First-principles data

| Compound | Space group | System | Method | Remark | Result |
|---|---|---|---|---|---|
| alpha-TeO2 | - | K_i center | HSE06 hybrid DFT | this charge state isn't settled | minimum K–O interatomic distance in charge state +1 2.39 Å; minimum K–O interatomic distance in charge state 0 2.41 Å; minimum K–O interatomic distance in charge state -1 2.48 Å |
| cubic La2O3 | Ia-3 | interstitial K | HSE06 hybrid DFT | this charge state isn't settled | minimum K–O interatomic distance in charge state +1 2.59 Å; minimum K–O interatomic distance in charge state 0 2.58 Å |
| C-type Dy2O3 | - | K_Dy center, Wyckoff 8a site, 6-fold coordinated by O, mean neighbour distance 2.28 Å | DD-RSH-CAM | - | minimum K–O interatomic distance in charge state 0 2.49 Å; potassium displacement from the lattice site in the 0 charge state 0.11 Å; minimum K–O interatomic distance in charge state -1 2.51 Å; potassium displacement from the lattice site in the -1 charge state 0.04 Å; minimum K–O interatomic distance in charge state -2 2.55 Å; potassium displacement from the lattice site in the -2 charge state 0.00 Å |
| alpha-quartz GeO2 | P3121 | K on Ge's site | r2SCAN meta-GGA | this charge state isn't settled | minimum K–O interatomic distance in charge state -1 2.53 Å; potassium displacement from the lattice site in the -1 charge state 1.40 Å; minimum K–O interatomic distance in charge state -3 2.53 Å; potassium displacement from the lattice site in the -3 charge state 0.30 Å |